RuOF2 adsorbed on the Ru(0001) surface by rev-vdW-DF2 (remark: this method missed its lab check; some starts fell apart, so it may be short-lived) => chemisorption or physisorption energy (negative if bound) -4.22 eV, formation energy ΔEf with respect to solid ruthenium and gaseous HF, H2O and H2 0.21 eV
bare Pt(111), ordered monolayer of the thiol C12H10S (R-SH → RS* + ½ H2, R = biphenyl-4-yl) by r2SCAN+rVV10 on rev-vdW-DF2 geometries (remark: this kind of calculation missed its lab check) => SAM packing density with the lowest energy per adsorbate (3.75 vs 4.28 vs 5) 3.75 molecules/nm²
orthorhombic (Pca2_1) ZrO2(001) ferroelectric capacitor with Ta(110) electrodes at zero bias, 8 cation layers thick, bcc Ta strained to match the film, single domain with abrupt interfaces, polarization relative to cubic fluorite by HSE06 band edges on the r2SCAN+rVV10 line-up (remark: this method missed its lab check) => φBn at the interface where P points from the electrode into the film 1.46 eV, n-type SBH (polarization into the interface) 1.67 eV, hole barrier Φh at the interface with negative bound polarization charge 4.12 eV, Schottky barrier for holes ΦBp (P toward the contact) 3.91 eV
bixbyite Y2O3, Y vacancy (VY), charge -2, spin 1/2, on the Y site with 6 O at a mean 2.28 Å, about C1 symmetry, nucleus: O with 3 Y at 2.29 to 2.41 Å, with the most spin by r2SCAN on HSE06 geometries (remark: this charge is never the stable one) => e²qQ/h for ¹⁷O -14.2 MHz, atomic spin population (Voronoi partitioning) 0.790 electrons
non-crystalline SiO2 with 4.1 surface OH groups per square nanometer, inhibitor layer of butylamine (bound by BuNH2 + OH* → C4H10N* + H2O), A = 1.45 nm², θ = 0.7 molecules nm⁻² by r2SCAN+rVV10 (remark: one patch of a glass that a learned potential made; the slab has a lower form; this layer may not form) => absolute energy of the slab's highest occupied level (vs. vacuum) -6.42 eV, conduction-band edge of the slab with respect to the vacuum level -1.83 eV
Si, Ca interstitial (Ca_i), ground-state structure at each charge state q by HSE06 => V_rel (q = +2, EF = VBM) 24.0 Å³, ΔV_rel (q = +2, EF = EC) 18.3 Å³, gradient of formation energy against tensile biaxial strain, (001) plane, charge +2, p-type limit (EF at VBM) -185 meV/%, strain derivative of the defect formation energy under uniaxial tension along [110], charge state +2, Fermi level at the VBM -86 meV/%
zinc-blende SiGe in No. 216, N-for-Si substitution (NSi), an ordered alloy, charge 0, spin 1/2, about Td symmetry, nucleus: Ge with 4 Si at 2.40 Å, 5.71 Å from the atom with the most spin, mean of 12 alike by r2SCAN on HSE06 geometries (remark: the isotropic part lacks core polarization) => ⁷³Ge Fermi contact hyperfine interaction -1.55 MHz, ⁷³Ge anisotropic hf coupling A_aniso (A∥ = A_iso + 2A_aniso) -0.01 MHz
α-quartz GeO2 in P3121, Fe on Ge's site by DD-RSH-CAM (remark: less sure for a partly filled d or f shell; the carriers may be the host's own; a charge may not be stable; the host's gap may be too wide; this method missed its lab check) => ε(2+/+) − Ev 1.82 eV, Ec − ε(2+/+) 6.85 eV
pseudomorphic Co on graphene, 3 atomic layers by r2SCAN+rVV10 => work function Φ 5.05 eV, d_min between first-ML atoms and substrate C 2.16 Å, average Bader charge of the first-layer atoms 0.11 e, abs(μ_spin) per atom (Hirshfeld, top layer) 1.79 μB, top-layer d-band center, εd − EF -1.63 eV
β-Si3N4(0001) with 6.0 OH/nm² and 6.0 NH/nm², reaction O-H* + Mo(MeCp)(CO)2(NO) → O-Mo(CO)2(NO)* + MeCpH (Mo(MeCp)(CO)2(NO) = dicarbonyl(methylcyclopentadienyl)(nitrosyl)molybdenum), supercell area of 1.50 nm² by r2SCAN+rVV10 (remark: an unconfirmed saddle; the slab has a lower form) => lower bound on the imaginary frequency of the transition state 1095 1/cm, ΔE_ZPE of the transition state with respect to the isolated reactants -0.12 eV
hydroxylated monoclinic HfO2 (-111) facet with 2.3 terminal OH and 2.3 μ-OH groups per nm², C atom (bonded to 3 H and C; one of 3 alike) of intact adsorbed tBuCOOH, adsorbate coverage of 0.76 per nm² by PBEsol ΔSCF on r2SCAN+rVV10 geometries (remark: its lab check passed, but had no case like this; at best metastable, as a reacted form is lower) => EB(C 1s) (adsorbate-free surface E_vac = 0, calibrated to one experimental line) 289.88 eV
Zn-Si co-doped wurtzite AlN with 8.33% Zn and 8.33% Si on the cation sites, film orientation (0001), +3% biaxial strain, Al40Zn4Si4N48 simulation cell, one quasi-random structure by LDA (remark: the same calculation in HSE06 missed its lab check) => computed band-gap energy (counting any defect levels) 3.00 eV
polar orthorhombic ZrO2 (space group 29) with cation-site Y at 6.25% and compensating O vacancies on 1.56% of the O sublattice, εxx = εyy = -3% referred to the polar phase's (111) plane, this phase's own lowest-energy orientation, one SQS realization, Zr30Y2O63 by HSE06 on r2SCAN+rVV10 geometries (remark: not checked against measurements) => computed band-gap energy (counting any defect levels) 4.79 eV
La3Se4 in I-43d, r2SCAN structure by HSE06 + Boltzmann transport with a constant mean free path (remark: the same calculation in r2SCAN missed its lab check; without dispersion, so weakly bound layers or chains may lie too far apart) => Hall carrier density at 295 K from the absolute value of the average Hall coefficient 0.589 ×10²² cm⁻³, 295 K Hall mobility per nm of MFP 4.15 cm2/V·s
perovskite (SrTiO3)_4 cell with Al occupying 1 and Nb occupying 1 of the Ti positions, most stable configuration found, fully relaxed, P4/m symmetry, pseudocubic a ≤ b ≤ c by LDA (remark: the same calculation in PBEsol on the r2SCAN+rVV10 structure missed its lab check) => aa component of the electronic dielectric tensor 5.47, ε^∞_bb 5.47, high-frequency relative permittivity parallel to the c axis 5.56
gaseous TiH, name: titanium monohydride by ωB97M-V without VV10//ωB97X-D3(BJ) => molecular dipole moment 2.78 D
Mo adatom defect in free-standing monolayer MoS2 (2H phase) by HSE06 (remark: the same atoms are lower as another defect; not checked against measurements) => binding energy of the free neutral atom to the sheet (positive if bound) 0.64 eV
clean C54-TiSi2(001), reaction [C2H6N]* + HfCl4 → Cl* + [C2H6N]HfCl3 at a full inhibitor layer of (dimethylamino)trimethylsilane (bound by SiMe3(NMe2) → SiC3H9* + C2H6N*; 1.3 per nm²), supercell area of 1.57 nm² by rev-vdW-DF2//r2SCAN+rVV10 (remark: not checked against measurements; from a constrained structure, not a true saddle; the slab has a lower form; the top may be a constrained point on the way into the layer) => transition-state energy relative to the separated reactants -0.55 eV
splitting of a free InCl2(PH3) molecule into neutral InCl(PH3) and Cl fragments by ωB97M-V//ωB97X-D3(BJ) (remark: not checked against measurements) => bond dissociation energy at 0 K 2.13 eV
C in Fd-3m, O on C's site by DD-RSH-CAM => shortest O–C separation, defect charge +1 1.53 Å, oxygen displacement from the lattice site in the +1 charge state 0.26 Å, shortest O–C separation, defect charge 0 1.41 Å, oxygen displacement from the lattice site in the 0 charge state 0.33 Å, shortest O–C separation, defect charge -1 1.38 Å, oxygen displacement from the lattice site in the -1 charge state 0.41 Å
dopant–vacancy pair (Al on the Hf site, O vacancy) at the head-to-tail 90° (011) domain wall in the Pca21 phase of HfO2, a twin that exchanges b and c, by the operation (a,c,b), charge +1, defect at (0, 0, 0) and (0.25, -0.25, -0.25) of the non-polar parent's cell, 3-fold O site, one defect per 74 Å² of wall, wall moving with oxygen staying in its cation tetrahedron by r2SCAN on r2SCAN+rVV10 geometries (remark: not checked against measurements; the periodic cell distorts the wall's potential step; the wall slides freely from some places; only estimated from the clean wall's barrier; uncorrected for its images' field, which can attract the wall) => overall energy barrier for the domain wall to pass the defect, easier direction 0.921 eV, largest overall uphill energy for the domain wall to get past the defect, harder of the two directions 0.921 eV
TaN in Fm-3m, randomly placed Cl atoms on N sites, 2.9 per 100 lattice sites, or 6% of the N sites by PBEsol (remark: the perfect host distorts too) => d_min(Cl–Cl) 2.77 Å, closest Cl···N contact 2.76 Å, closest Cl···Ta contact 2.29 Å, d_min(N–N) 2.65 Å, closest N···Ta contact 1.98 Å, d_min(Ta–Ta) 2.57 Å
B-Ta2O5, Ru interstitial (Ru_i) by r2SCAN with HSE06 band edges (remark: a lower state may be missing; a further charge may be stable) => minimum stable charge q_min 0.00 e
InGaZnO4 in a low-density amorphous state at 4.75 g/cm³, hydroxyl's H at interstitial H (charge +1) by LAK on r2SCAN geometries (remark: such values missed their lab check, which had only other elements; a learned potential made the glass; some sites aren't minima in HSE06; some sites include a lasting rearrangement of the glass) => average absolute value of C_Q(²H) across the 3 O–H sites whose O has 2 In and 1 Ga bonded neighbors 0.235 MHz, average absolute value of C_Q(²H) across the 3 O–H sites whose O has 2 In and 1 Zn bonded neighbors 0.280 MHz, size of the quadrupole coupling C_Q of ²H (mean over the 3 sites where its O is bonded to 3 In) 0.244 MHz, average absolute value of C_Q(²H) across the 3 O–H sites whose O has 1 In and 1 Ga bonded neighbors 0.281 MHz, size of the quadrupole coupling C_Q of ²H (mean over the 3 sites where its O is bonded to 1 In, 1 Ga and 1 Zn) 0.257 MHz, average absolute value of C_Q(²H) across the 7 O–H sites whose O has 1 In and 2 Zn bonded neighbors 0.239 MHz
missing O atom with N added, near the boundary of amorphous SiO2 on amorphous InGaZnO4, 1.3 Å deep in a-InGaZnO4, measured from interface 1 by HISS (remark: one site in one model; the passivant doesn't stay bonded at the defect; includes a wider rearrangement of the stack; an unsure charge correction; the same calculation in HSE06 missed its lab check) => E(+4/+3) − EV, with EV of amorphous InGaZnO4 1.87 eV
gaseous MgCpBr, name: bromo(cyclopentadienyl)magnesium by PBE0-D3(BJ)//ωB97X-D3(BJ) (remark: not checked against measurements) => vertical ionization energy 9.02 eV, adiabatic ionisation potential (AIP) 8.74 eV, adiabatic electron affinity 0.46 eV, anion VDE 1.30 eV
splitting of a free MgClI molecule into neutral MgI and Cl fragments by PBE0-D3(BJ)//ωB97X-D3(BJ) (remark: not checked against measurements) => bond dissociation energy at 0 K 4.57 eV
Cl atom loss from gas-phase GaClBr⁻ to give GaBr⁻ by ωB97M-V//ωB97X-D3(BJ) (remark: not checked against measurements) => ΔE_diss(0 K) 4.89 eV
process TiH2F(g) + e⁻ → TiH2(g) + F⁺(g) + 2e⁻ by ωB97M-V//ωB97X-D3(BJ) (remark: not checked against measurements; an electronic state is unsure) => 0 K thermochemical threshold energy 23.68 eV
CH3OH_ads → CH2OH_ads + H_ads on silicon-terminated Mo5Si3(110) by rev-vdW-DF2 (remark: not checked against measurements) => reaction energy with each species adsorbed separately -0.20 eV
C(CHC)CCCHCH ring adsorbed on Ir(111) by r2SCAN+rVV10//rev-vdW-DF2 (remark: the same calculation in rev-vdW-DF2 missed its lab check) => ΔEf [CH4(g)/H2(g) reference] 9.03 eV
amorphous oxide of Ga and Zn in the atomic ratio 1:2, O atom (neighbours Ga at 1.87 Å (which has 4 O), Zn at 1.91 Å (3 O), Zn at 1.96 Å (4 O); 2.8 Å from the defect) at an O vacancy (charge +1; the missing O was bonded to 4 Zn; nearest metals Zn at 1.8 Å, Zn at 2.0 Å, Zn at 2.1 Å, Ga at 2.9 Å and Zn at 3.0 Å) by HSE06 on r2SCAN geometries (remark: not checked against measurements; a learned potential made the glass; this form is never the stable one in HSE06) => ¹⁷O Fermi contact term -35.8 MHz, ¹⁷O hyperfine tensor eigenvalue closest to zero -26.8 MHz, ¹⁷O hyperfine principal value (intermediate in magnitude) -27.3 MHz, oxygen-17 principal hyperfine parameter A of largest magnitude -53.3 MHz